DFT results

| Compound | Case | Functional | Remark | Molecular adsorption energy (negative if bound) [eV] |
|---|---|---|---|---|
| non-crystalline Al₂O₃ with 7.2 surface OH groups per square nanometer | butylphosphonic acid adsorbed, 1.11 nm² surface unit cell | optB88-vdW//r2SCAN+rVV10 | not checked against measurements; one patch of a glass that a learned potential made; the slab has a lower form | -2.61 |
| non-crystalline SiO₂ with 4.1 surface OH groups per square nanometer | (1-ethyl-1,4-cyclohexadiene)(ethylbenzene)ruthenium adsorbed on a full inhibitor layer of trimethoxy(propyl)silane (bound by Si(nPr)(OMe)3 + H* → SiC5H13O2* + CH4O; 2.8 per nm²), 1.45 nm² surface unit cell | HSE06-D3(BJ)//r2SCAN+rVV10 | not checked against measurements; crowded by its periodic images; one patch of a glass that a learned potential made; the slab has a lower form | -0.67 |
| bare Mo(110) | tetrakis(dimethylamido)molybdenum adsorbed on a full inhibitor layer of aniline (bound by aniline → C6H6N* + ½ H2; 2.6 per nm²), 1.54 nm² cell | rev-vdW-DF2//r2SCAN+rVV10 | not checked against measurements | -0.67 |
| non-crystalline HfO₂ with 6.7 surface OH groups per square nanometer | trimethylamine adsorbed, 1.19 nm² surface unit cell | optB88-vdW//r2SCAN+rVV10 | not checked against measurements; one patch of a glass that a learned potential made | -1.19 |